Simulation summary

At the r2SCAN's bands fitted to HSE06's (with spin-orbit coupling) level, TlSbP2S6 in P21 shows a band gap of the bands used, in HSE06 with spin-orbit coupling of 2.51 eV. At the r2SCAN+rVV10 level, ZrCu8In3 in R3m shows a calculated band gap of 0.00 eV. According to ensemble Monte Carlo (on r2SCAN's valleys corrected by HSE06), CuPt-ordered GaAlAs2 in #160 has a fall of the electrons' velocity between the field of its maximum and twice that field of 28 %, a maximum drift velocity of electrons of 1.80 10⁷ cm/s, a field at which electrons reach 90% of their maximum velocity of 5.1 kV/cm, an electron mobility along the field by Monte Carlo of 5100 cm²/(V s), a field at the electrons' peak velocity of 7.5 kV/cm and a mean energy of electrons at 100 kV/cm of 0.542 eV. At the r2SCAN+rVV10, with independent particles level, BaMgGe in P4/nmm shows a film's extinction coefficient k at 193 nm of 1.86 and a film's refractive index n at 193 nm of 0.79.